{"compound": "gas-phase reaction CH3CH(OH)CH2NCH2 → CH3CHCHNCH2 + H2O", "method": "rev-vdW-DF2//PBE0-D3(BJ)", "remark": "the same calculation in ωB97M-V missed its lab check on main-group barriers", "activation enthalpy ΔH‡ at 298 K, one step [kJ/mol]": 216.5}
{"compound": "an isolated pair of neutral Y and Xe atoms", "system": "lowest electronic state found, positive if the Xe end is positive", "method": "scalar-relativistic r2SCAN", "dipole moment with the atoms 1.4 Å apart [D]": 0.19, "dipole moment with the atoms 1.5 Å apart [D]": -0.85, "dipole moment with the atoms 1.6 Å apart [D]": -0.89, "dipole moment with the atoms 1.8 Å apart [D]": -0.38, "dipole moment with the atoms 2 Å apart [D]": 0.61, "dipole moment with the atoms 2.2 Å apart [D]": 2.00}
{"compound": "incoming H atom adsorbed on Mo(110) with 23.2 B per nm² already on the surface", "system": "A = 1.12 nm²", "method": "rev-vdW-DF2", "d_min(H–B), adsorbate H to surface B [Å]": 1.21}
{"compound": "MgO", "space_group": "Fm-3m", "system": "recoiling Mg atom, bonded to 6 O, 184-atom cell at 0 K, kicked about 3° off [100], 3° from pointing at a bonded neighbour, on a line that passes 0.1 Å from the O atom 2.1 Å ahead, one trajectory after a recoil of 117 eV", "method": "r²SCAN", "remark": "not checked against measurements", "stored energy E_stored of the displacement damage after structural relaxation [eV]": 9.90}
{"compound": "SiO2(101) (α-cristobalite, starting termination 4.9 F/nm², then O → 2 F at 0.6 sites/nm²)", "system": "cell area 1.63 nm²", "method": "r2SCAN+rVV10", "mean QTAIM (Bader) atomic charge in the starting surface, surface Si subsequently bonded to 1 added F [e]": 3.37, "avg. Bader partial charge, surface Si carrying 1 added F, after modification [e]": 3.38, "mean Si–O back-bond length before modification, for back bonds that stay intact, surface Si bonded to 1 of the added F [Å]": 1.612, "⟨d(Si–O)⟩ of the intact back bonds after modification for surface Si bonded to 1 of the added F atoms [Å]": 1.604}
{"compound": "isolated neutral Li–In atom pair", "system": "head-on approach along the lowest potential curve found, at the stated c.m. energy", "method": "scalar-relativistic CCSD(T)", "remark": "not checked against measurements", "turning-point distance for a collision energy of 1000 eV [Å]": 0.330, "turning-point distance for a collision energy of 3000 eV [Å]": 0.1976}
{"compound": "mirror-symmetric MoS2/WS2/MoS2 trilayer in the AbA/BcB/AbA configuration", "system": "sites labeled bottom to top, uppercase for anions and lowercase for cations, strained to the same lattice parameter", "method": "r2SCAN+rVV10", "remark": "not checked against measurements", "valence band maximum at the Γ point with respect to the top-surface vacuum level [eV]": -5.444, "contribution of layer 1 from the bottom to the valence band maximum [%]": 17, "contribution of layer 2 from the bottom to the valence band maximum [%]": 66, "contribution of layer 3 from the bottom to the valence band maximum [%]": 17, "E_CBM(K) − E_vac (top side) [eV]": -4.387, "fraction of the CBM state localized on layer 1 from the bottom [%]": 50}
{"compound": "an adlayer of MeCp on Al/Sc-terminated Al3Sc(111)", "system": "2.03 nm² cell", "method": "rev-vdW-DF2", "remark": "not checked against measurements; the surface itself rearranges", "integral formation energy per adsorbate at 2.5 nm⁻², CH4(g)/H2(g) references [eV]": 5.10, "integral formation energy per adsorbate at 3.0 nm⁻², CH4(g)/H2(g) references [eV]": 5.24, "integral formation energy per adsorbate at 3.4 nm⁻², CH4(g)/H2(g) references [eV]": 5.44, "integral formation energy per adsorbate at 3.9 nm⁻², CH4(g)/H2(g) references [eV]": 5.80}
{"compound": "atomic O adsorbed on amorphous Si2N2O with 1.7 NH2, 3.4 OH and 3.4 NH per nm²", "system": "θ = 0.85 nm⁻²", "method": "r2SCAN+rVV10", "remark": "one small patch, and a learned potential made the glass; the surface is metastable, as it has a lower form; a bond of the surface opens", "d_min(O_ads-Si_surf) [Å]": 1.67, "d_min(O_ads-N_surf) [Å]": 1.50}
{"compound": "ordered inverse spinel zinc orthostannate", "space_group": "P4_122, no. 91", "system": "Y substituting for Zn (Y_Zn), 4c Wyckoff site, 4 O neighbors at an average of 1.99 Å, chemical potentials referenced to the elemental phases (Δμi = 0)", "method": "rev-vdW-DF2 with HSE06 band edges", "remark": "not checked against measurements", "energy of defect formation with the Fermi level at the gap centre [eV]": -5.26, "favored charge state for the Fermi level at the gap center [e]": 1}
{"compound": "germanium (space group Fd-3m) substitutionally doped with boron to 2.0×10²⁰ atoms/cm³ (0.463 atomic percent)", "system": "periodic charge-neutral doping, pristine r2SCAN lattice constants, SOC not included, using the L-valley conduction band edge", "method": "LAK on r2SCAN geometries", "remark": "the same calculation in HSE06 missed its lab check", "theoretical shift in bandgap energy from the undoped to the doped crystal (host-like band edges) [eV]": -0.011}
{"compound": "adlayer of dmbd on Ru/Si-terminated CsCl-type RuSi(110)", "system": "0.97 nm² cell, dmbd: 2,3-dimethylbutadiene", "method": "RPBE//rev-vdW-DF2", "remark": "not checked against measurements; a forced packing, past saturation", "E_ads per adsorbate at 4.1 nm⁻² (average, negative = bound) [eV]": 1.66}
{"compound": "dissociation of adsorbed Al(CH3) into adsorbed Al and CH3 on the Ru(10-11) surface", "method": "optB88-vdW//rev-vdW-DF2", "remark": "this method puts whole depositions too far uphill", "energy change of the surface reaction, each species adsorbed on its own [eV]": -0.03}
{"compound": "stepped silicon (001)-(2×1) surface, rebonded SB edge structure, all other surface sites capped by H", "system": "reaction Ge2H6(g) → GeH3* + GeH3* (dissociative adsorption) at two neighbouring rebonded atoms at a step's foot (bare Si and bare Si), surface supercell of 4.73 nm²", "method": "transition-state theory on r2SCAN+rVV10", "remark": "this method missed its lab check on barriers", "base-10 logarithm of the rate constant (s⁻¹) at 800 °C, with the adsorbed state as the initial state": 10.5, "base-10 logarithm of the rate constant (s⁻¹) at 1000 °C, with the adsorbed state as the initial state": 10.8}
{"compound": "clean In0.5Ga0.5As(110)", "system": "reaction PH3(g) → PH2* + H* (dissociative adsorption; PH2 goes to the Ga atom and H to the As atom) at two bonded surface atoms (bare Ga and bare As), 1.46 nm² cell", "method": "RPBE//r2SCAN+rVV10", "remark": "r2SCAN+rVV10 missed its lab check on barriers; one random arrangement of the alloy", "activation energy from the adsorbed state [eV]": 1.29, "energy of the transition state above the separated reactants [eV]": 1.14, "Ea,rev [eV]": 1.06}
{"compound": "Cr2O3(01-12) at zero adsorbate coverage", "system": "reaction Cr* + HCOOH(g) → Cr(HCOO)* + H* (on O) at a top Cr atom (originally bonded to 5 O), cell area 1.32 nm²", "method": "HSE06-D3(BJ)//r2SCAN+rVV10", "remark": "not checked against measurements", "ΔE_uptake of the ligand [eV]": -2.57}